Simulation summary

- K2LiNaSSe (Pmm2), +1% biaxial strain in the (100) plane, other dimensions held: vdW-DF-C09 energy relative to the unstrained cell 0.991 meV/atom, mean in-plane stress, positive in tension 0.616 GPa
- Pb7C3 (Imm2): r2SCAN formation energy 0.92 eV/atom
- BaIO6Rh (P312), +6.75% shear strain between [11-20] and [0001]: SCAN+rVV10 energy relative to the unstrained cell 7.574 meV/atom, shear stress 2.220 GPa
- LaC (lanthanum carbide) (I4/mmm): PBEsol volume 19.4 Å³/atom
- CdS2SeZn2 (C222): PBEsol volume 19.7 Å³/atom
- MgHg4Se5 (magnesium mercury selenide) (I-4): r2SCAN (remark: without LO-TO splitting) highest zone-center phonon 271 cm-1
- CCsO3 (R-3c): PBEsol formation energy -1.44 eV/atom
- Hf2Mo intermetallic (C2/m): PBEsol (remark: doubtful: it relaxed to a cell whose proportions differ from the given one's by over 8%) volume 19.1 Å³/atom